{"compound": "CsAuS3", "space_group": "C2/c", "method": "PBEsol", "K0 [GPa]": 13}
{"compound": "InSbO3", "space_group": "R3m", "method": "SevenNet-0 (machine-learned potential)", "K0 [GPa]": 66}
{"compound": "ordered Sn0.5Si0.5O2", "space_group": "Pnc2", "method": "PBEsol", "K0 [GPa]": 215}
{"compound": "Y3Zn2Al", "space_group": "P4/mmm", "method": "PBEsol", "K0 [GPa]": 68}
{"compound": "TiPdGeSi", "space_group": "Pmn2_1", "method": "PBEsol", "K0 [GPa]": 139}
{"compound": "InAlB2P4", "space_group": "Pmm2", "method": "PBEsol", "K0 [GPa]": 108}
{"compound": "Pd2Ag2Al", "space_group": "I4/mmm", "method": "PET-MAD-S 1.6 (machine-learned potential)", "K0 [GPa]": 113}
{"compound": "Sc4SnC2Sb", "space_group": "P-6m2", "method": "PET-OMAD-S (machine-learned potential)", "K0 [GPa]": 91}
{"compound": "Pb6S2Te3Se", "space_group": "Cm", "method": "PBEsol", "K0 [GPa]": 50}
{"compound": "ScTiAg4Al2", "space_group": "P4/mmm", "method": "PBEsol", "K0 [GPa]": 119}
{"compound": "ordered AlAs0.4Sb0.6", "space_group": "R3m", "method": "PET-OMAD-S (machine-learned potential)", "K0 [GPa]": 56}
{"compound": "Ti7TaC4", "space_group": "R3m", "method": "PBEsol", "K0 [GPa]": 152}
{"compound": "HfNbZnIn", "space_group": "P4mm", "method": "PET-OMAD-S (machine-learned potential)", "K0 [GPa]": 122}
{"compound": "ZrMoNiSi3", "space_group": "Amm2", "method": "PBEsol", "K0 [GPa]": 162}
{"compound": "La3SbAs2", "space_group": "Immm", "method": "HSE06", "K0 [GPa]": 64}
{"compound": "RhCu3Ag", "space_group": "Cm", "method": "PBEsol", "K0 [GPa]": 173}
{"compound": "NaYIn2I6", "space_group": "R3", "method": "PBEsol", "K0 [GPa]": 14}
{"compound": "MgPtSi", "space_group": "F-43m", "method": "PET-OMAD-S (machine-learned potential)", "K0 [GPa]": 117}
{"compound": "AlMo7", "space_group": "P4/mmm", "method": "PBEsol", "K0 [GPa]": 251}
{"compound": "Sc2SiGeO7", "space_group": "Cm", "method": "rigid-ion Morse (force field)", "K0 [GPa]": 161}
{"compound": "LiBiF6", "space_group": "P312", "method": "PBEsol", "K0 [GPa]": 23}
{"compound": "AlInSi2O7", "space_group": "C2", "method": "PBEsol", "K0 [GPa]": 174}
{"compound": "B3AlP3As", "space_group": "Pmm2", "method": "GFN1-xTB (tight binding)", "K0 [GPa]": 127}
{"compound": "CdGeO3", "space_group": "R-3c", "method": "MACE-MPA-0 (machine-learned potential)", "K0 [GPa]": 177}